Simulation summary

monoclinic gold monosulfide [No. 12], biaxial ε∥ = -2.25%, (100) plane / HSE06+D3 / strain energy: 6.364 meV per atom / average of the two in-plane principal stresses (tension taken as positive): -1.971 GPa
Ge2STe [Cm], -0.5% biaxial strain in the (001) plane / r2SCAN (remark: doubtful: it relaxed to a cell whose proportions differ from the given one's by over 8%) / strain energy: 0.199 meV per atom / average of the two in-plane principal stresses (tension taken as positive): -0.241 GPa
monoclinic CsRbAuF₆ (cesium rubidium gold fluoride) [No. 8], biaxial ε∥ = +2%, (010) plane / PBEsol / strain energy: 1.476 meV per atom / average of the two in-plane principal stresses (tension taken as positive): 0.590 GPa
titanium dioxide(B), uniaxial [010] strain of +1%, laterally clamped / GFN1-xTB (tight binding) / strain energy: 0.771 meV per atom / uniaxial stress (+ tensile, − compressive): 2.290 GPa